Calculated properties

formula & space group & system & functional & remark & top zone-centre optical mode [1/cm] \\
\hline
PdPt$_{3}$Si$_{2}$ & C222 & - & HSE12s & without LO-TO splitting & 386 \\
Fr$_{2}$H$_{3}$Rb & I4/mmm & -3% (100) biaxial strain & DFT-PBEsol & without LO-TO splitting & 687 \\
In$_{2}$N$_{4}$ScY & P4mm & -1% (001) biaxial strain & DFT (r2SCAN) & without LO-TO splitting & 612 \\
WTiSi2C4 & P3m1 & - & hybrid DFT (HSE06) & without LO-TO splitting & 873 \\
CoPt$_{3}$ & I4/mmm & - & DFT-PBEsol & without LO-TO splitting & 204 \\
delta′-NbN & P63/mmc & - & PET-OMat-S (machine-learned potential) & without LO-TO splitting & 643 \\
cubic SiV$_{3}$ & - & - & PET-MAD-S 1.6 (machine-learned potential) & without LO-TO splitting & 361 \\
Cs$_{2}$H$_{6}$KRh & Fm-3m & - & vdW-DF2 & without LO-TO splitting & 1660 \\
MnSnTl & I4mm & - & DFT-PBEsol & without LO-TO splitting & 147 \\
ordered CdS$_{0.75}$Se$_{0.125}$Te$_{0.125}$ & R3m & uniaxial [0001] strain of -2% & DFT (r2SCAN) & without LO-TO splitting & 295 \\
CoS & P63/mmc & on the lattice of TaS & DFT (r2SCAN) & without LO-TO splitting & 234 \\
SnTi$_{2}$ & P6$_{3}$/mmc & - & HSE12 & without LO-TO splitting & 301 \\
L12 Ag$_{3}$In & - & uniaxial [111] strain of +1% & PET-OMAD-S (machine-learned potential) & without LO-TO splitting & 157 \\
Ag$_{2}$NiO$_{4}$Pt & P2/m & - & BEEF-vdW & without LO-TO splitting & 600 \\
Pd$_{2}$SrZr & P4/mmm & -0.5% (001) biaxial strain & rev-vdW-DF2 & without LO-TO splitting & 178 \\
Ba2MgAu & P4/mmm & - & hybrid DFT (HSE06) & without LO-TO splitting & 141 \\
AgZnSO4F & C2/c & on the lattice of NaZnSO4F & DFT (r2SCAN) & without LO-TO splitting & 1126 \\
Nb$_{2}$S$_{5}$ & C2/c & - & DFT-PBEsol & without LO-TO splitting & 440 \\
ordered In$_{0.25}$Ga$_{0.5}$Al$_{0.25}$As & Amm2 & uniaxial [100] strain of -2% & hybrid DFT (HSE06) & without LO-TO splitting & 361 \\
AlCu$_{2}$PdPt$_{2}$Ti$_{3}$ & Amm2 & - & SevenNet-l3i5 (machine-learned potential) & without LO-TO splitting & 324 \\
BaF$_{6}$V & R-3m & - & MACE-MPA-0 (machine-learned potential) & without LO-TO splitting & 583 \\
ordered Mg$_{0.25}$Cd$_{0.75}$O & P-43m & uniaxial [110] strain of +0.75% & HSE12 & without LO-TO splitting & 511 \\
AlLaSe$_{2}$ & P2$_{1}$ & - & hybrid DFT (HSE06) & without LO-TO splitting & 329 \\
In2GaAl2Sb5 & R3m & - & DFT-PBEsol & without LO-TO splitting & 316 \\
ordered In$_{0.8}$Al$_{0.2}$As$_{0.8}$Sb$_{0.2}$ & R3m & - & DFT-PBEsol & without LO-TO splitting & 341 \\
ordered Sn$_{0.75}$Ge$_{0.25}$S$_{0.5}$Se$_{1.5}$ & P3m1 & uniaxial [1-100] strain of -2.4% & SevenNet-0+D3(BJ) (machine-learned potential) & without LO-TO splitting & 281 \\
AlGaLiZn$_{2}$ & I-4m2 & - & HISS & without LO-TO splitting & 265 \\
A15 PtTi$_{3}$ & - & sheared by +1.5% between the [001] and [110] axes & DFT (r2SCAN) & without LO-TO splitting & 309 \\
O$_{6}$PbTeTi & P312 & - & DFT-PBEsol & without LO-TO splitting & 657 \\
Al$_{3}$InN$_{3}$P & Pm & - & SevenNet-0 (machine-learned potential) & without LO-TO splitting & 626 \\
PbTiF6 & Fm-3m & +1.5% uniaxial strain along [001] & DFT-PBEsol & without LO-TO splitting & 615 \\
Ca2N2S & C2/c & +1.6% uniaxial strain along [010] & DFT-PBEsol & without LO-TO splitting & 1576 \\